DFT results

Compound  Space group  Theory  Result  measured
La2RuAlO6  R-3  GGA-PBE  ρ 7.000 g/cm³; average distance from each atom to its closest neighbor 2.031 Å; unit-cell edge length a 5.593 Å; lattice parameter c 13.19 Å; mean distance d_avg of the 6 nearest atoms from the Al site 1.915 Å  -
Bi4SSe3I4  Pm  PBE+D3(BJ)  ρ 7.101 g/cm³; average distance from each atom to its closest neighbor 2.892 Å; unit-cell edge length a 8.616 Å; cell length b 4.193 Å; lattice parameter c 10.44 Å; β (conventional cell) 90.64 degrees  -
rubidium cadmium bromide  P63mc  r²SCAN  ρ 4.290 g/cm³; average distance from each atom to its closest neighbor 2.989 Å; unit-cell edge length a 7.619 Å; lattice parameter c 6.740 Å; d_min(Cd–any atom) 2.784 Å  RbCdBr3 (NH4CdCl3 type, Pnma): density = 4.68 g/cm³
MoCrC2  P-3m1  GGA-PBEsol  ρ 7.718 g/cm³; average distance from each atom to its closest neighbor 2.083 Å; unit-cell edge length a 2.805 Å; lattice parameter c 5.431 Å; mean distance d_avg of the 6 nearest atoms from the Cr site 2.052 Å  -